| crystal | symmetry | case | functional | remark | result |
|---|---|---|---|---|---|
| Ge2Bi2Te5 | R3m | - | r²SCAN+rVV10 | - | calculated minimum vertical band gap 0.378 eV |
| rhombohedral ordered GaP0.6As0.4 | R3m | - | PET-OMat-S (machine-learned potential) | without LO-TO splitting | ω_max(Γ) 362 cm-1 |
| Tl3ClBr2 | P-6m2 | +3.38% shear strain between [0001] and [1-100] | MACE-MPA-0 (machine-learned potential) | - | E(ε) − E(0) 1.200 meV/atom; σ_shear 0.296 GPa |
| hexagonal Na2Te | P6_3/mmc | at a pressure of 0.5 GPa | MACE-MPA-0+D3(BJ) (machine-learned potential) | - | Hill shear modulus 13.84 GPa; Young's modulus (Voigt–Reuss–Hill average) 36.05 GPa; single-crystal elastic constant C11 53.28 GPa; single-crystal elastic constant C12 35.76 GPa; single-crystal elastic constant C13 14.45 GPa; single-crystal elastic constant C33 44.78 GPa |
| rhombohedral BiIn2GaSe6 | R3 | - | SevenNet-0 (machine-learned potential) | - | heat of formation -0.38 eV per atom |
| rhombohedral ordered CdS0.6Se0.4 | R3m | - | DFT (r2SCAN) | - | average volume per atom 26.8 A^3/atom |
| CaPb3I8 | - | sheet, +0.75% biaxial strain in its plane | HSE06@PBE | - | IP 6.99 eV |
| HfZrVTe6 | P3m1 | - | DFT-PBEsol | - | net magnetization 0.14 Bohr magnetons per atom |